Within r2SCAN+rVV10, As-doped wurtzite Al0.67Sc0.33N (8.33% anion substitution) (stress-free, one Al32Sc16N44As4 SQS, most favourable unconstrained ferroelectric reversal path identified in a cell of 48 f.u.) is found to have a transition-state cell volume normalized per cation site of 24.77 Å3, an axial ratio c/a of the saddle-point configuration of 1.545 and a calculated E_gap (at the transition state) of 1.93 eV.

Within r2SCAN+rVV10, Li/Si co-substituted AlN in the layered hexagonal phase, kept flat, with cation-site fractions of 12.5% and 25%, respectively (relaxed lattice parameters and positions (zero stress), one Al30Si12Li6N48 SQS, no configurational averaging) is found to have a volume per cation site of 18.95 Å3 and a c/a ratio of 1.233.

wurtzite GaN with 12.5% Ca and 12.5% Sn on the cation sublattice (unstressed, one Ga36Ca6Sn6N48 SQS, uniform polarity inversion across the flat-layer hexagonal state) was studied in r2SCAN+rVV10, where its transition-state cell volume normalized per cation site equals 24.10 Å3, its axial ratio c/a of the saddle-point configuration equals 1.367 and its calculated E_gap (at the transition state) equals 0.94 eV.

Within r2SCAN+rVV10, wurtzite-structure AlN with 6.25% cation-site occupancy by hafnium and 2.08% charge-compensating metal-site vacancies ((0001)-oriented film at +3% biaxial strain, single Al44Hf3N48 special quasirandom structure, lowest unconstrained polarization-switching path found for 48 formula units) is found to have a transition-state cell volume normalized per cation site of 22.20 Å3, an axial ratio c/a of the saddle-point configuration of 1.518 and a calculated E_gap (at the transition state) of 2.95 eV.